Calculated properties

crystal & space group & method & conduction-band effective mass along the bc-plane normal [m0] & effective electron mass in the b direction [m0] & electron effective mass along the c axis [m0] \\
\hline
AgCd3Cl8 & C2/m, No. 12 & r2SCAN+rVV10 & 1.6 & 2.6 & 3.0 \\